Simulation summary

crystal  symmetry  functional  V/N [Å³ per atom]
Mo1 Ta1  Cmme  DFT-PBEsol  16.4